crystal, system, functional, remark, net Ru deposition per ALD cycle at 100 °C [atoms/nm²]
"Ru(0001) surface under thermal ALD of Ru with RuF5, NH3 and H2 supplied in turn", "doses: 10 Pa for 2 s then 100 Pa for 10 s then 100 Pa for 10 s, with 5 s purges", a mean-field microkinetic model on rev-vdW-DF2 (worse than guessing on published processes), "this model missed its lab check; by-products leave only because the model's crowding weakens their binding; self-limited growth; the outcome rests on a by-product's vapour pressure, which is very unsure", 1.0